We ran transition-state theory on r²SCAN+rVV10 on the reaction [C2H3O2]* + Ru(acac)3 → acac* + [C2H3O2]Ru(acac)2 (Ru(acac)3 = tris(acetylacetonato)ruthenium) at a full inhibitor layer of acetic acid (bound by AcOH + OH* → C2H3O2* + H2O; 0.7 per nm²) on methylated a-SiO2 (SiOCH model) with 2.8 Si-CH3 and 1.4 OH per nm² (at a gas pressure of 10 Pa, in a 1.45 nm² simulation cell) (remark: not checked against measurements; a higher saddle may lie on the way; an unconfirmed saddle; crowded by its periodic images; one patch of a glass that a learned potential made; the by-product is still bonded; the slab may have a lower form; with estimated vibrations) and found that its log10(r_net / s⁻¹) per site at 150 °C, competing reactions neglected is -22.7, its log10(r_net / s⁻¹) per site at 250 °C, competing reactions neglected is -19.3 and its log10(r_net / s⁻¹) per site at 350 °C, competing reactions neglected is -17.0.

When the gas-phase oxidative addition WCp2 + SiH4 → WH(SiH3)Cp2 is calculated with ωB97M-V//ωB97X-D3(BJ) (remark: this method missed its lab check on transition metals' reaction enthalpies; strong spin-orbit coupling is left out), the 298 K reaction enthalpy is -183.9 kJ mol⁻¹, the free enthalpy of reaction ΔrG at 100 °C and 1 bar is -119.9 kJ mol⁻¹, the free enthalpy of reaction ΔrG at 200 °C and 1 bar is -103.0 kJ mol⁻¹, the free enthalpy of reaction ΔrG at 300 °C and 1 bar is -86.3 kJ mol⁻¹ and the free enthalpy of reaction ΔrG at 400 °C and 1 bar is -69.7 kJ mol⁻¹.